First-principles data

Within GGA-PBEsol, ordered Hf0.5Zr0.5Ir3 (P4/mmm, tetragonal) is found to have a mean density of states in a window of roughly ±0.4 eV centred on E_F of 0.729 states/eV per atom. ordered W0.75Mo0.25Si2 (Cmmm, orthorhombic) was studied in r²SCAN, where its mean density of states in a window of roughly ±0.4 eV centred on E_F equals 0.102 states/eV per atom. Within r2SCAN+SOC, the Ca-In-Bi compound CaIn2Bi (P4/mmm, tetragonal) is found to have a mean density of states in a window of roughly ±0.4 eV centred on E_F of 0.437 states/eV per atom. Sb replacing Bi in La4GeBiTe2 (P2/m, monoclinic) (substituted fraction x = 1/4) was studied in DFT-LDA, where its mean density of states in a window of roughly ±0.4 eV centred on E_F equals 0.325 states/eV per atom. Within r²SCAN, a neutral vacant Si site (4-fold site) in Sr2Au4InSi3 (strontium gold indium silicide) (P-4m2, tetragonal) (30-atom supercell) is found to have a mean density of states in a window of roughly ±0.4 eV centred on E_F of 0.423 states/eV per atom. Within r²SCAN, CaLaAg4Si4 (calcium lanthanum silver silicide) (P4/mmm, tetragonal) is found to have a mean density of states in a window of roughly ±0.4 eV centred on E_F of 0.265 states/eV per atom. Pb substituting for Al (next to 3 N) in Ga3Al3N4As2 (P3m1) (1 in 9) was studied in TM, where its mean density of states in a window of roughly ±0.4 eV centred on E_F equals 0.087 states/eV per atom. Within rSCAN, Ge replacing C (site 1 of 8) in MoW2Si5C8 (R3m, rhombohedral) (12.5% Ge-doped) is found to have a mean density of states in a window of roughly ±0.4 eV centred on E_F of 0.378 states/eV per atom. WPt9In2 (P4/mmm) was studied in r2SCAN-L, where its mean density of states in a window of roughly ±0.4 eV centred on E_F equals 0.517 states/eV per atom. Sn replacing Ta in γ′-Co3Ta (substituted fraction x = 1/8) was studied in GGA-PBEsol, where its mean density of states in a window of roughly ±0.4 eV centred on E_F equals 1.177 states/eV per atom. A neutral Co vacancy (4-fold site) in MgCo6SbAs3 (P-6m2) (33-atom cell) was studied in r²SCAN, where its mean density of states in a window of roughly ±0.4 eV centred on E_F equals 0.534 states/eV per atom, its spin polarization near E_F equals -3.73 %, its total spin moment per cell equals 12.29 Bohr magnetons and its largest single-site spin moment (m_max) equals 1.251 Bohr magnetons. Within mTASK, Mo replacing Ta in Hf-Ta-Au compound Hf2TaAu (P4/mmm, tetragonal) (substituted fraction x = 1/8) is found to have a mean density of states in a window of roughly ±0.4 eV centred on E_F of 0.806 states/eV per atom. Within HSE, a neutral Ca interstitial in CaLaPt4Sn2 (P-6m2) (32-atom cell) is found to have a mean density of states in a window of roughly ±0.4 eV centred on E_F of 0.348 states/eV per atom. Within r2SCAN+SOC, La5Ga2Sn (I4/mcm) is found to have a mean density of states in a window of roughly ±0.4 eV centred on E_F of 0.979 states/eV per atom. Within r²SCAN, a neutral Ga interstitial in Ba2In3Ga4Sn (P-4m2) (30-atom cell) is found to have a mean density of states in a window of roughly ±0.4 eV centred on E_F of 0.296 states/eV per atom. Within MS1, a neutral Ca vacancy in CaGa3Al (I4mm) (25-atom cell) is found to have a mean density of states in a window of roughly ±0.4 eV centred on E_F of 0.277 states/eV per atom. ZrTiN (zirconium titanium nitride) (Pmmn, orthorhombic) was studied in MS-B86bl, where its mean density of states in a window of roughly ±0.4 eV centred on E_F equals 0.682 states/eV per atom. A neutral vacant Nb site (site 3 of 3) in TiNb5C3 (titanium niobium carbide) (R3, rhombohedral) (36-atom supercell) was studied in SOGGA, where its mean density of states in a window of roughly ±0.4 eV centred on E_F equals 0.655 states/eV per atom. Pb replacing Sn in Pd-Cu-Sn compound Pd2CuSn (P4/mmm, tetragonal) (25% Pb-doped) was studied in HSE, where its mean density of states in a window of roughly ±0.4 eV centred on E_F equals 0.313 states/eV per atom. Within GGA-PBEsol, La2Pd3AuSb4 (lanthanum palladium gold antimonide) (C222, orthorhombic) is found to have a mean density of states in a window of roughly ±0.4 eV centred on E_F of 0.378 states/eV per atom. ordered Ta0.5Nb0.5Mo (P4/mmm, tetragonal) was studied in HSE, where its mean density of states in a window of roughly ±0.4 eV centred on E_F equals 0.586 states/eV per atom. Within r²SCAN, a neutral Hf vacancy (site 2 of 2) in Hf5TiN6 (R32) (48-atom cell) is found to have a mean density of states in a window of roughly ±0.4 eV centred on E_F of 0.273 states/eV per atom. Within r²SCAN, the Ti-Co-Ir compound Ti8Co5Ir3 (I4/mmm, tetragonal) is found to have a mean density of states in a window of roughly ±0.4 eV centred on E_F of 0.610 states/eV per atom, a spin polarization near E_F of 59.47 % and a largest single-site spin moment (m_max) of 1.572 Bohr magnetons. Lu replacing Y in Mg-Y-Cu compound MgY2Cu2 (P4/mbm, tetragonal) (25% Lu-doped) was studied in DFT-LDA, where its mean density of states in a window of roughly ±0.4 eV centred on E_F equals 0.819 states/eV per atom.